Compound	Space group	System	Functional	Remark	Result
YCo4Ni intermetallic	P-6m2	-	DFT-PBE	-	density of states within about 0.2 eV of the Fermi level 1.407 states/eV per atom; spin polarisation near the Fermi level -75.66 %; largest spin moment on one atom 1.517 μB
Ta	Im-3m	-	rSCAN	-	density of states within about 0.2 eV of the Fermi level 1.265 states/eV per atom; mean Fermi velocity 6.157 10⁵ m/s
TaVCN	P3m1	+3% biaxial strain in the (10-10) plane	DFT-PBE	-	density of states within about 0.2 eV of the Fermi level 0.742 states/eV per atom; mean Fermi velocity 2.609 10⁵ m/s; energy relative to the unstrained cell 37.64 meV/atom; mean in-plane stress, positive in tension 18.36 GPa
TaReB	Fmmm	-	DFT (LDA)	-	density of states within about 0.2 eV of the Fermi level 0.607 states/eV per atom
ZnGeN2	P-6m2	under 0.5 GPa pressure	r2SCAN+rVV10	-	density of states within about 0.2 eV of the Fermi level 0.363 states/eV per atom
MnP-type NiSi	Pnma	-	AM05	-	density of states within about 0.2 eV of the Fermi level 0.257 states/eV per atom
TaNb2C3 (tantalum niobium carbide)	Immm	applied [010]–[100] shear of +3%	DFT-r2SCAN	-	density of states within about 0.2 eV of the Fermi level 0.320 states/eV per atom; energy relative to the unstrained cell 5.563 meV/atom; shear stress 5.390 GPa
β1-NiZn	P4/mmm	+3% uniaxial strain along [100], other dimensions held	DFT (LDA)	-	density of states within about 0.2 eV of the Fermi level 0.314 states/eV per atom
TaWIr2 intermetallic	P4/mmm	-	optB88-vdW	-	density of states within about 0.2 eV of the Fermi level 0.651 states/eV per atom; mean Fermi velocity 6.089 10⁵ m/s
TaNb3N4 (tantalum niobium nitride)	R-3m	-	revPBE	-	density of states within about 0.2 eV of the Fermi level 0.442 states/eV per atom
VWCN	P3m1	on the lattice of NbWCN	DFT-PBEsol	-	density of states within about 0.2 eV of the Fermi level 0.192 states/eV per atom; mean Fermi velocity 2.519 10⁵ m/s; Drude plasma energy (mean over directions) 1.726 eV; Drude plasma energy (in the basal plane) 1.721 eV; Drude plasma energy (along c) 1.735 eV; resistivity times mean free path, ρλ (mean over directions) 48.23 10⁻¹⁶ Ω m²
LaTe3 (lanthanum telluride)	-	freestanding sheet	DFT-PBEsol	-	density of states within about 0.2 eV of the Fermi level 0.490 states/eV per atom
FeNi2Ge (iron nickel germanide)	P4/mmm	biaxially strained by +1% in the (001) plane	DFT-PBE	not the ground state	density of states within about 0.2 eV of the Fermi level 0.793 states/eV per atom; mean Fermi velocity 2.206 10⁵ m/s; spin polarisation near the Fermi level -50.38 %; largest spin moment on one atom 2.238 μB; energy relative to the unstrained cell 1.843 meV/atom; mean in-plane stress, positive in tension 2.535 GPa
IrCo5 intermetallic	C2/m	-	LDA (VWN)	-	density of states within about 0.2 eV of the Fermi level 1.479 states/eV per atom; spin polarisation near the Fermi level -24.19 %; largest spin moment on one atom 1.715 μB
Ru3Ir5 intermetallic	Amm2	biaxially strained by +2.4% in the (001) plane, cell otherwise fixed	LAK	doubtful: the k-mesh, or the interpolation on it, may be too coarse	density of states within about 0.2 eV of the Fermi level 1.027 states/eV per atom
Pd3Ni intermetallic	C2/c	-	DFT-PBEsol	-	density of states within about 0.2 eV of the Fermi level 1.614 states/eV per atom; spin polarisation near the Fermi level -60.50 %; largest spin moment on one atom 0.926 μB